Crystal, Symmetry, System, Method, Remark, Result, measured
rhombohedral CdAlSbTe, "R3m, rhombohedral", Si at the Al position, HSE06 hybrid DFT, -, (+1/0) level relative to the valence band maximum 1.57 eV; (+1/0) level's depth below the conduction band minimum 0.21 eV; (0/−1) level relative to the valence band maximum 1.67 eV; (0/−1) level's depth below the conduction band minimum 0.11 eV, -
In2Te3, I41md, interstitial Te, HSE06 hybrid DFT, further charges may be stable, (0/−2) level relative to the valence band maximum 1.61 eV; (0/−2) level's depth below the conduction band minimum 0.30 eV, -
monoclinic La₂AgP₂O, "C2/m, monoclinic", F at the O position, r2SCAN with HSE06 band edges, further charges may be stable, (+1/0) level relative to the valence band maximum 0.57 eV; (+1/0) level's depth below the conduction band minimum 0.01 eV, -
orthorhombic barium calcium oxide (BaCaO₂), "Pnma, orthorhombic", La at the Ba position, HSE06 hybrid DFT, further charges may be stable, (+1/0) level relative to the valence band maximum 4.24 eV; (+1/0) level's depth below the conduction band minimum 0.03 eV, -
6H-zinc sulfide, -, "Cu at the Zn position, 2b site (1/3, 2/3, 0.83)", HSE06 hybrid DFT, -, (0/−1) level relative to the valence band maximum 1.05 eV; (0/−1) level's depth below the conduction band minimum 2.35 eV, "ZnS (phase not stated): defect level above the valence band = 1.3 eV (for Cu, acceptor, approximate); ZnS (zinc blende, F-43m): defect level above the valence band = 1.2 eV (for Cu, acceptor)"
Ca3AlP3, Pnma, interstitial H, HSE06 hybrid DFT, -, (+1/−1) level relative to the valence band maximum 1.17 eV; (+1/−1) level's depth below the conduction band minimum 0.39 eV, -
zircon-type ZrSiO₄, -, defect pair of Al at the Si position and Al at the Si position, PBE0, Al_Si–Al_Si(+2) can rearrange into a lower defect; the host may rearrange around Al_Si–Al_Si(+2); the host may rearrange around Al_Si–Al_Si(+1), (+2/+1) level relative to the valence band maximum 0.40 eV, -
alpha-quartz GeO2, P3121, N on O's site next to Y on Ge's site, r2SCAN meta-GGA, N_O–Y_Ge can rearrange into a lower defect, (0/−1) level relative to the valence band maximum 2.52 eV; (−1/−2) level relative to the valence band maximum 2.76 eV, -
monoclinic lead titanium oxide (PbTi₃O₇), "P2₁/m, monoclinic", "O vacancy, Wyckoff 2e, x = 0.83, y = 0.25, z = 0.94", DD-RSH-CAM, further charges may be stable, (+2/0) level relative to the valence band maximum 2.92 eV; (+2/0) level's depth below the conduction band minimum 1.10 eV, -
cubic bismuth rhodium selenide (BiRhSe), "P2₁3, cubic", Cl at the Se position, r2SCAN with HSE06 band edges, further charges may be stable, (+1/0) level relative to the valence band maximum 0.68 eV; (+1/0) level's depth below the conduction band minimum 0.02 eV, -
hexagonal yttrium oxysulfide, "P-3m1, trigonal", Y self-interstitial, HSE06 hybrid DFT, -, (+3/+2) level relative to the valence band maximum 2.49 eV; (+3/+2) level's depth below the conduction band minimum 1.65 eV; (+2/+1) level relative to the valence band maximum 2.81 eV; (+2/+1) level's depth below the conduction band minimum 1.33 eV; (+1/0) level relative to the valence band maximum 3.83 eV; (+1/0) level's depth below the conduction band minimum 0.31 eV, -
trigonal magnesium cadmium selenide (MgCdSe₂), "P3m1, trigonal", "Se vacancy, position 1a, x/a = 0, y/b = 0, z/c = 0.63", r2SCAN+rVV10 with HSE06 band edges, -, (+2/0) level relative to the valence band maximum 1.03 eV; (+2/0) level's depth below the conduction band minimum 1.33 eV, -
tetragonal Al₂TeSe₂, "I4₁md, tetragonal", F at the Te position, HSE06 hybrid DFT, -, (+1/0) level relative to the valence band maximum 1.60 eV; (+1/0) level's depth below the conduction band minimum 1.69 eV; (0/−1) level relative to the valence band maximum 1.98 eV; (0/−1) level's depth below the conduction band minimum 1.31 eV; (−1/−3) level relative to the valence band maximum 2.90 eV; (−1/−3) level's depth below the conduction band minimum 0.39 eV, -
trigonal GeSiO₄, "P3₁21, trigonal", H interstitial, HSE06 hybrid DFT, -, (+1/−1) level relative to the valence band maximum 4.71 eV; (+1/−1) level's depth below the conduction band minimum 1.79 eV, -
monoclinic Zn₂Sn₂As₃P, "C2, monoclinic", Sm at the Zn position, r2SCAN+rVV10 with HSE06 band edges, 4f levels left out, (+1/0) level relative to the valence band maximum 0.96 eV; (+1/0) level's depth below the conduction band minimum 0.00 eV, -
Lu2WO6, P212121, "W on Lu's site, site 4a at 0.01 0.1 0.47", HSE06 hybrid DFT, -, (+3/+2) level relative to the valence band maximum 3.13 eV; (+3/+2) level's depth below the conduction band minimum 1.84 eV; (+2/+1) level relative to the valence band maximum 3.55 eV; (+2/+1) level's depth below the conduction band minimum 1.42 eV; (+1/0) level relative to the valence band maximum 3.78 eV; (+1/0) level's depth below the conduction band minimum 1.18 eV, -
PtOF2, Pca21, interstitial F, r2SCAN+rVV10 with HSE06 band edges, -, (+1/0) level relative to the valence band maximum 0.55 eV; (+1/0) level's depth below the conduction band minimum 1.86 eV; (0/−1) level relative to the valence band maximum 2.07 eV; (0/−1) level's depth below the conduction band minimum 0.35 eV, -
triclinic Sr₃Ge₂B₆O₁₆, "P-1, triclinic", "Be at the B position, 2i site at (0.27, 0.74, 0.3)", r2SCAN with HSE06 band edges, further charges may be stable, (0/−1) level relative to the valence band maximum 1.90 eV; (0/−1) level's depth below the conduction band minimum 4.71 eV, -
InGaZnO4, P2/m, "vacancy of O next to interstitial H, an ordered alloy", PBE0, v_O–H_i(+3) may not be converged, (+3/+1) level relative to the valence band maximum 2.22 eV, -
rhombohedral magnesium orthotellurate, "R-3, rhombohedral", "Mg on the Te site, position 3a, x/a = 0, y/b = 0, z/c = 0", r2SCAN with HSE06 band edges, -, (−3/−4) level relative to the valence band maximum 4.45 eV; (−3/−4) level's depth below the conduction band minimum 0.65 eV, -
tetragonal magnesium tin nitride, "I-42d, tetragonal", Sn self-interstitial, HSE06 hybrid DFT, further charges may be stable, (+1/0) level relative to the valence band maximum 2.15 eV; (+1/0) level's depth below the conduction band minimum 0.03 eV, -
3C-SiC, F-43m, interstitial Pt, r2SCAN with HSE06 band edges, further charges may be stable, (+2/+1) level relative to the valence band maximum 0.92 eV; (+2/+1) level's depth below the conduction band minimum 1.31 eV; (+1/0) level relative to the valence band maximum 1.35 eV; (+1/0) level's depth below the conduction band minimum 0.88 eV, -
monoclinic bismuth indium sulfide (BiInS₃), "P2₁/m, monoclinic", Co at the In position, r2SCAN+rVV10 with HSE06 band edges, -, (+3/+2) level relative to the valence band maximum 0.14 eV; (+3/+2) level's depth below the conduction band minimum 1.83 eV; (+2/0) level relative to the valence band maximum 0.40 eV; (+2/0) level's depth below the conduction band minimum 1.57 eV; (0/−1) level relative to the valence band maximum 1.04 eV; (0/−1) level's depth below the conduction band minimum 0.93 eV, -
tetragonal zirconia, "P4₂/nmc, tetragonal", P at the O position, HSE06 hybrid DFT, further charges may be stable, (+3/+1) level relative to the valence band maximum 3.22 eV; (+3/+1) level's depth below the conduction band minimum 2.50 eV; (+1/−1) level relative to the valence band maximum 3.74 eV; (+1/−1) level's depth below the conduction band minimum 1.98 eV, -
monoclinic strontium calcium oxide (SrCa₅O₆), "C2/m, monoclinic", "Ho at the Ca position, 2d site at (0, 0.5, 0.5)", HSE06 hybrid DFT, 4f levels left out, (+1/0) level relative to the valence band maximum 5.16 eV; (+1/0) level's depth below the conduction band minimum 0.03 eV, -
tetragonal barium lanthanum zinc sulfide (BaLa₂ZnS₅), "I4/mcm, tetragonal", Ba on the La site, r2SCAN with HSE06 band edges, further charges may be stable, (0/−1) level relative to the valence band maximum 0.27 eV; (0/−1) level's depth below the conduction band minimum 2.06 eV, -
sinoite (disilicon dinitride oxide), -, defect pair of B at the Si position and B at the Si position, r2SCAN meta-GGA, -, (−1/−2) level relative to the valence band maximum 1.93 eV, -
triclinic magnesium pyroborate, "P-1, triclinic", "Pm at the Mg position, 2i site at (0.23, 0.21, 0.35)", HSE06 hybrid DFT, further charges may be stable; 4f levels left out, (+1/−1) level relative to the valence band maximum 5.45 eV; (+1/−1) level's depth below the conduction band minimum 1.72 eV; (−1/−3) level relative to the valence band maximum 6.43 eV; (−1/−3) level's depth below the conduction band minimum 0.75 eV, -
orthorhombic barium yttrium gallium telluride (Ba₂YGaTe₅), "Cmc2₁, orthorhombic", Ga on the Y site, DD-RSH-CAM, -, (+2/0) level relative to the valence band maximum 0.08 eV; (+2/0) level's depth below the conduction band minimum 1.27 eV, -
rhombohedral indium fluoride, "R-3c, rhombohedral", Mg at the In position, r2SCAN with HSE06 band edges, further charges may be stable, (0/−1) level relative to the valence band maximum 2.98 eV; (0/−1) level's depth below the conduction band minimum 3.47 eV, -
rhombohedral barium metasilicate, "R-3m, rhombohedral", "K at the Ba position, Wyckoff position 6c at (0, 0, 0.21)", r2SCAN with HSE06 band edges, further charges may be stable, (0/−1) level relative to the valence band maximum 0.91 eV; (0/−1) level's depth below the conduction band minimum 4.40 eV, -
monoclinic Zn₃Se₂S, "Cc, monoclinic", "Cr at the Zn position, position 4a, x/a = 0.02, y/b = 0.42, z/c = 0.01", HSE06 hybrid DFT, -, (+1/0) level relative to the valence band maximum 0.56 eV; (+1/0) level's depth below the conduction band minimum 2.11 eV; (0/−1) level relative to the valence band maximum 2.29 eV; (0/−1) level's depth below the conduction band minimum 0.39 eV, -